| crystal | symmetry | case | method | remark | result |
|---|---|---|---|---|---|
| cubic Ra2TlTaO6 | Fm-3m | - | AM05 | - | softest optical mode frequency at q = 0 (negative if unstable) 51.15 cm-1; mean clamped-ion dielectric constant 5.486; directionally averaged long-wavelength refractive index 2.342; birefringence Δn (n_e − n_o) 0.000 |
| orthorhombic MoW3 | Immm | (010) plane strained biaxially by +2%, remaining dimensions unchanged | r2SCAN meta-GGA | - | DOS within ~0.2 eV of E_F 0.444 states/eV per atom; mean carrier speed at the Fermi energy 7.330 10⁵ m/s; strain-induced change in total energy 26.78 meV atom⁻¹; mean biaxial stress (tension positive) 12.90 GPa |
| L12 YAl3 | - | - | vdW-DF3-opt2 | - | DOS within ~0.2 eV of E_F 0.321 states/eV per atom; mean carrier speed at the Fermi energy 7.786 10⁵ m/s |
| FeSi | Pm-3m | -2% biaxial strain in the (110) plane | r2SCAN meta-GGA | doubtful: the average over energy may be far from the value at the Fermi level itself, and can even change the other way | DOS within ~0.2 eV of E_F 0.244 states/eV per atom |